Simulation summary

| Crystal | System | Functional | Remark | Vacancy hopping barrier through exchange with a neighbouring Ti atom [eV] |
|---|---|---|---|---|
| V_Ti in a-Ti38B25N37 | averaged over sites | r2SCAN | not checked against measurements; a learned potential made the glass; sites were chosen for an easy hop of the host's atom | 1.20 |
| a vacancy of Ti in amorphous TiSi | mean over sites | r2SCAN | not checked against measurements; a learned potential made the glass; sites were chosen for an easy hop of the host's atom | 0.91 |